Calculated properties

[harmonic transition-state theory on optB88-vdW//rev-vdW-DF2] the reaction Rh(EtCp)(chd)* → Rh(cyclo[C(CHCH3)CHCHCHCH])(chd)* + H* on Rh(211) precovered with 7.9 O per nm², 1.78 nm² cell, chd: 1,3-cyclohexadiene (remark: the same calculation in rev-vdW-DF2 missed its lab check on clean surfaces' barriers; the layer rearranges into a higher form than its reference, and a lower one may exist; may be too fast, as any rise to the separated fragments isn't counted): log10 of the reactive sticking probability at 300 °C, assuming no blocking by the layer = -0.6
[r²SCAN ΔSCF] monoclinic HfO2(010) between Pt(111) electrodes, Pt atom (bonded to 1 H at 1.58 Å and 9 Pt at 2.68 to 3.08 Å; bonded to the added H; in the electrode's outer plane) at H on O's site (1.7 Å into the monoclinic HfO2(010) from the electrode's outer plane) in a stack (remark: atoms' shifts narrowly missed their lab check; one small model of the interface): ΔE_B(Pt 4f) relative to the electrode-interior average without the defect = 0.72 eV
[RPBE//rev-vdW-DF2] CCHCHCCHC* dissociation into CCHCHC* and CHC* on the Al/Ru-terminated RuAl(110) surface: forward activation barrier from the adsorbed reactant = 1.07 eV
[r2SCAN] hafnium monocarbide (HfC) [Fm-3m, no. 225], Au solute, rich limits set by the pure elements or spontaneous vacancies, ignoring other compounds (remark: not checked against measurements): activation energy for interstitial diffusion at equilibrium under Hf-rich conditions, referenced to the most stable site = 7.98 eV, activation energy for interstitial diffusion at equilibrium under C-rich conditions, referenced to the most stable site = 6.54 eV
[r²SCAN on r²SCAN+rVV10 geometries] fluorinated bixbyite-type Y2O3(111) with 3.1 F atoms/nm² in bridge sites, C atom (in CHO2; bonded to H and 2 O) of reacted HCOOH (split into CHO2 (on Y) and H (on O)), coverage 0.52 per nm² (remark: other products may be lower; less sure, as electrons probably drifted into a level that the hole pulls down): final-state partial charge on C from Bader analysis, including the charge of the core hole = 0.47 e, core-hole-induced increase in the adsorbate's Bader electron count (overestimates CT) = 0.36
[harmonic transition-state theory on rev-vdW-DF2] HfNI(ads) → HfI(ads) + N(ads) on HfN(100) (Hf/N termination) (remark: this method missed its lab check on barriers): log10 k_f(200 °C) in s⁻¹ = -25.3, log10 k_f(300 °C) in s⁻¹ = -18.8, log10 k_f(400 °C) in s⁻¹ = -14.2, log₁₀(k_−1/s⁻¹), reverse step, per site with θ = 1 for each reacting adsorbate, T = 300 °C = 6.6
[optB88-vdW//rev-vdW-DF2] reaction Al(CH3CH(CH2)CH3)3* → Al(CH3CH(CH2)CH3)2* + CH3CH(CH2)CH3* on Al-terminated θ-CuAl2(001) (remark: the same calculation in rev-vdW-DF2 missed its lab check; no saddle, as the path falls straight to the products): top of the proposed energy profile, referenced to the adsorbed reactant = 0.32 eV, E_max of the proposed path vs. gas-phase reactant = -1.13 eV
[r²SCAN on HSE06 geometries] monoclinic zirconium oxide, N-for-O substitution paired with a Cl-for-O substitution (N_O–Cl_O), charge +1, spin 1/2, on the O site with 3 Zr at a mean 2.09 Å and the O site with 3 Zr at a mean 2.09 Å, about C1 symmetry, nucleus: N with 3 Zr at 2.16 to 2.23 Å, part of the defect and with the most spin (remark: this charge is never the stable one; in a test radical the isotropic part was over 25% off the all-electron value): isotropic hyperfine parameter A_iso of ¹⁴N = 42.1 MHz, axial part b of the ¹⁴N hyperfine interaction (A∥ = a_iso + 2b) = 36.5 MHz
[r2SCAN] threefold-coordinated Ge atom with one dangling bond and three Ge neighbours, near the interface between GeO2 and Ge(001), 1.5 Å into the Ge from interface 2, total charge 0, reaction: Ge-H + H2O → Ge-OH + H2 (remark: one path at one site in one model; not checked against measurements): activation energy of the forward reaction = 1.86 eV
[r2SCAN] rhombohedral LaAlO3 [R-3c], N on O's site next to N on O's site, charge 0 (remark: such values missed their lab check): initial-state O 1s core-level binding energy shift relative to the pristine crystal for an atom 3.7 Å from the defect center = 0.19 eV, initial-state O 1s core-level binding energy shift relative to the pristine crystal for an atom 3.9 Å from the defect center = 0.22 eV
[r2SCAN] grain boundary diffusion of In along the Σ5 (210)[001] symmetric tilt grain boundary in fcc Ir (remark: this method missed its lab check): energy of In in the substitutional position above its ground-state configuration there = 0.00 eV, relative stability of the In_Ir–V_Ir pair (energy above the most stable In state there) = 0.42 eV, energy of the In interstitial/interstitialcy relative to the lowest-energy In configuration there = 1.92 eV
[r2SCAN] layered hexagonal (held flat) GaN with Zn on 8.33% of the cation sites and Si on 8.33% of the cation sites, clamped to the wurtzite phase's (0001) plane at +2% biaxial strain, one quasi-random Ga40Zn4Si4N48 cell (remark: not checked against measurements): ΔE vs. wurtzite film = 461.2 meV per formula unit